Computed values

According to r2SCAN meta-GGA, Cs2BeO2 (I4/mmm) has a magnetic moment of 0.0 μB/atom.
At the r2SCAN meta-GGA level, B2N2Se (P2) shows a magnetic moment of 0.0 μB/atom.
According to r2SCAN meta-GGA, Ba3Zn3Bi4 (Cm) has a magnetic moment of 0.0 μB/atom.
According to DFT (PBEsol), MnTi3N4 (Pm-3m) has a magnetic moment of 0.4 μB/atom.
According to r2SCAN meta-GGA, Y4O5 (C2/m) (remark: the magnetic order is undecided) has a magnetic moment of 0.0 μB/atom.
According to r²SCAN+rVV10, HgGe2Bi2 (I41/amd) has a magnetic moment of 0.0 μB/atom.
According to r2SCAN meta-GGA, CsMgAlF6 (Imma) has a magnetic moment of 0.0 μB/atom.
At the r²SCAN+rVV10 level, Sb2F5 (Pnnm) shows a magnetic moment of 0.0 μB/atom.